Computed values

At the r2SCAN+rVV10 level, an adsorbed In4 cluster on an α-cristobalite SiO2(101) slab with areal densities of 2.4 nm⁻² for OSi(CH3)3 and 2.4 nm⁻² for OH (lowest-energy flat-lying configuration) (remark: the flat form isn't level) shows a shortest intracluster In–In distance of 2.88 Å, a nearest-neighbor distance to a surface H atom of 3.08 Å, a cluster charge by Bader (QTAIM) partitioning of 0.10 e, a total Hirshfeld spin moment of the cluster of 1.8 μ_B and a cluster/support interaction energy with the isolated cluster kept at its adsorbed geometry (positive for attraction) of 0.42 eV.